Compound & Case & Theory & Remark & Result \\
\hline
B-alloyed AlN in the layered hexagonal phase (layers held flat, 8.33% B on cation sites, ordered in full columns along c) & unstrained Al$_{44}$B$_{4}$N$_{48}$ supercell & r2SCAN & not checked against measurements & cell length a 3.220 Å; unit-cell edge c 4.206 Å \\
model Ru native oxide: disordered RuO$_{2}$ overlayer on Ru(0001), 3.8 OH per nm² & inhibitor layer of bis(dimethylamino)dimethylsilane (bound by SiMe2(NMe2)2 + H* → SiC4H12N* + C2H7N), A = 1.57 nm² per cell & r²SCAN+rVV10 & this method missed its lab check on layers' densities and losses; its electronic state is in doubt; one patch of a glass that a learned potential made & number of molecules per unit area at saturation (until sites run out or further molecules gain over 1.3 eV less than the first) 1.9 molecules per nm² \\
the gas-phase reaction SiH3Cl + H2O → SiH2Cl(OH) + H2 & - & transition-state theory on r²SCAN-D4//PBE0-D3(BJ) & not checked against measurements; the barrier from the reactants' complex may be much higher & log10 of the reaction frequency per molecule (s⁻¹) in 100 Pa of co-reactant at 200 °C -9.7; log10 of the reaction frequency per molecule (s⁻¹) in 100 Pa of co-reactant at 300 °C -7.4; log10 of the reaction frequency per molecule (s⁻¹) in 100 Pa of co-reactant at 400 °C -5.8 \\
the gas-phase reaction HN(CH3)2 + cyclo[NHSiH2NHSiH2] → CH3N(CH3)SiH2NHSiH2NH2 & second reactant: a molecular model of a silazane ring of two Si; surface modeled: silicon nitride & PW6B95-D3(BJ)//ωB97X-D3(BJ) & not checked against measurements; a structure keeps a stray imaginary mode & molar reaction enthalpy Δ$_{r}$H at T = 298 K -86.6 kJ/mol \\
Se vacancy with added H near the interface of amorphous HfO2 on monolayer WSe2 & 1.6 Å from interface 1 in monolayer WSe$_{2}$ & HISS & one site in one model; shallow levels aren't counted; the passivant doesn't stay bonded at the defect; its depth differs with its charge & equilibrium charge state at E$_{F}$ = E$_{VBM}$ of monolayer WSe$_{2}$ 1 e; equilibrium charge state (E$_{F}$ at the 1L-WSe$_{2}$ CBM) -2 e \\
180°-twisted PtSe$_{2}$ bilayer with AbC AcB stacking & at 1 GPa vertical pressure, sites listed from the bottom up, capitals for anions & LDA & not checked against measurements & energy of the valence band top measured from the vacuum level above -5.037 eV; conduction-band minimum (CBM) measured from the upper-surface vacuum level -4.697 eV \\
dissociation of InBr$_{3}$(CO) into InBr$_{2}$(CO) and Br in the gas phase & - & r²SCAN-D4//ωB97X-D3(BJ) & not checked against measurements & bond dissociation energy at 0 K 3.26 eV \\
dissociation step *Mo(CH$_{2}$CHCH$_{2}$)(CO) → *Mo(CO) + *CH$_{2}$CHCH$_{2}$ on the (321) facet of Mo & - & harmonic transition-state theory on optB88-vdW//rev-vdW-DF2 & the same calculation in rev-vdW-DF2 missed its lab check on barriers & log10 k$_{f}$(200 °C) in s⁻¹ 5.8; log10 k$_{f}$(300 °C) in s⁻¹ 7.0; log10 k$_{f}$(400 °C) in s⁻¹ 7.8; log10 of the reverse rate coefficient in s⁻¹ per surface site at 300 °C, for unit coverages of the reacting species 8.1 \\